compound	space group	system	theory	result
monoclinic hafnium(IV) oxide	P2_1/c	-2% (010) biaxial strain	r²SCAN	E_strained − E_unstrained 8.314 meV per atom; average of the two in-plane principal stresses (tension taken as positive) -5.661 GPa
Pb2SrSe3	P-3m1	-	PET-MAD-S 1.6 (machine-learned potential)	formation energy from the elements -1.25 eV/atom
PbFe5	P-3m1	-	r²SCAN	formation energy from the elements 0.23 eV/atom
NiTaGe	P-62m	-	LDA	density of electronic states g(E) within roughly 0.2 eV on either side of the Fermi level 0.741 states/eV per atom